| crystal | symmetry | case | theory | density of states within about 0.4 eV of the Fermi energy [states/eV per atom] |
|---|---|---|---|---|
| triclinic TaMoS4 | P1, No. 1 | neutral Ta vacancy defect, 36-atom supercell | HSEsol | 0.349 |